Simulation summary

Q: What does r2SCAN+rVV10 give for InScCs2Br6 [R-3]?
A: The electron mass (in the ab plane) is 2.7 m_e and the electron mass (along c) is 3.8 m_e.

Task: estimate the r2SCAN+U result for monoclinic potassium chromium trifluoride.
Answer: electron mass (along a) 1.5 m_e, electron mass (normal to the ab plane) 13 m_e and electron mass (along b) 14 m_e